DFT results

| Crystal | Space group | Functional | Density [g/cm³] | Mean distance to the nearest neighbour [Å] | Lattice constant a [Å] | Lattice constant c [Å] | Mean distance from the Bi site to its 4 nearest neighbours [Å] |
|---|---|---|---|---|---|---|---|
| Bi4GaIn3 | I-42m | r²SCAN | 7.045 | 2.823 | 6.656 | 13.30 | 2.883 |